Calculated properties

Compound, Space group, System, measured, Theory, Remark, Result
BaSr4Ca8, C2/m, "(110) surface, 5.2 Å film", -, r²SCAN+SOC, -, mean density of states in a window of roughly ±0.2 eV centred on E_F 1.341 states/eV per atom
Fe₅Ni₆Cu, #65, "(010) surface plane, 15.8 Å film", -, PBEsol, -, surface formation energy 2.78 J m-2
CdSn4Te5, I4, "(100) surface, 9.8 Å film", -, mTASK, -, valence band maximum below the vacuum level 3.86 eV
KInTe₂, #122, -, -, HSE06, doubtful: two programs disagree under PBEsol, lattice constant c 10.22 Å
ordered Cs₀.₄Li₀.₆Br, #12, "(010) surface plane, 4.3 Å film", -, SOGGA, doubtful: it includes the strain energy of another functional's geometry, surface formation energy 0.14 J m-2
LaY₁₄Zr, #123, "neutral native Zr interstitial, 32-atom cell", -, HSE06, -, mean density of states in a window of roughly ±0.4 eV centred on E_F 1.176 states/eV per atom
Si₅C, #115, "C-site Ge, 1 in 8", -, PET-MAD-S 1.6 (machine-learned potential), -, ΔE_sub -0.27 eV
MgYSc, P4/nmm, -, -, optB88-vdW, -, mean density of states in a window of roughly ±0.2 eV centred on E_F 1.211 states/eV per atom
Ti₃Nb₂C₄, #12, "(001) surface plane, 13.1 Å film", -, r²SCAN, -, surface formation energy 2.50 J m-2
Ta₃CSe₃, #148, "sheet, 2 layers", -, r²SCAN, -, mean density of states in a window of roughly ±0.2 eV centred on E_F 0.397 states/eV per atom
KZnP, #187, "(112̄0) surface plane, 10.1 Å film", -, r²SCAN, -, valence band maximum below the vacuum level 3.70 eV
Cr₄Ni, #69, "(010) surface plane, 7.7 Å film", -, N12, -, E_vac − E_F 4.43 eV
BaAlGeF, P4/nmm, "(101) surface, 7.7 Å film", -, HSE06, -, theoretical minimum direct band gap 0.354 eV
MgPtAl₅, #123, "Al-site Ga (11-fold site), 1 in 20", -, BEEF-vdW, doubtful: it includes the strain energy of another functional's geometry, ΔE_sub 0.17 eV
YRu2, P63/mmc, "(10-10) surface, 4.5 Å film", "bulk YRu2 (C14, P63/mmc): band gap = 0 eV (a metal, no gap)", HSE06, -, theoretical band gap 0.00 eV
gamma-ZrH, P42/mmc, "(101) surface, 10.8 Å film", -, r²SCAN, -, mean density of states in a window of roughly ±0.2 eV centred on E_F 0.662 states/eV per atom
ordered AlSb₀.₂₅P₀.₇₅, #215, -, -, HSE06, -, theoretical band gap 1.20 eV
InTe, C2/m, "Sn substituting for In (site 2 of 3), 1 in 18", -, PBEsol+D3(BJ), doubtful: it includes the strain energy of another functional's geometry, ΔE_sub 0.50 eV
TiRu₃P₂, #26, "neutral Ru antisite on the P site (next to 8 Ru and 1 Ti), 24-atom cell", -, PBEsol, -, mean density of states in a window of roughly ±0.4 eV centred on E_F 0.567 states/eV per atom
keatite (silica), -, "Si-site Fe (site 1 of 2), 1 in 12", -, PBEsol, -, ΔE_sub 6.37 eV
Mg₆CuGaO₈, #123, "neutral O-site vacancy (next to 2 Ga and 4 Mg), 32-atom cell", -, PBEsol, -, mean density of states in a window of roughly ±0.4 eV centred on E_F 0.087 states/eV per atom
CrB-type YGe, Cmcm, "(100) surface, 8.5 Å film", -, r²SCAN+rVV10, doubtful: it includes the strain energy of another functional's geometry, surface formation energy 1.78 J m-2
tetragonal perovskite strontium hafnate, -, "Hf-site Mn, 1 in 6", -, PBEsol+DMFT, -, largest paramagnetic-state d-shell local moment at long times 2.987 μ_B; max. d-shell μ_inst 3.186 μ_B
Ga₄NP₂As, #8, "(010) surface plane, 9.3 Å film", -, r²SCAN, -, conduction band minimum below the vacuum level 4.18 eV